Crystal, Method, Remark, Result
amorphous As32Se39Te29, r²SCAN+rVV10, a learned potential made the glass; this method failed its lab check; its conductivities tend to be low, Allen-Feldman thermal conductivity at 600 K 0.137 W/(m·K)
glassy 85.1ZnO-14.9In2O3 (mol%), r²SCAN+rVV10, a learned potential made the glass; this method failed its lab check; its conductivities tend to be low, Allen-Feldman thermal conductivity at 100 K 0.474 W/(m·K); Allen-Feldman thermal conductivity at 150 K 0.603 W/(m·K); Allen-Feldman thermal conductivity at 200 K 0.688 W/(m·K); Allen-Feldman thermal conductivity at 250 K 0.745 W/(m·K); Allen-Feldman thermal conductivity at 400 K 0.830 W/(m·K); Allen-Feldman thermal conductivity at 500 K 0.854 W/(m·K)
glassy 63.9Al2O3–19.7HfO2–16.4SrO (mol%), r²SCAN+rVV10, a learned potential made the glass; this method failed its lab check; its conductivities tend to be low, Allen-Feldman thermal conductivity at 600 K 1.25 W/(m·K)
glassy As34Te66, r²SCAN+rVV10, a learned potential made the glass; this method failed its lab check; its conductivities tend to be low, Allen-Feldman thermal conductivity at 600 K 0.132 W/(m·K)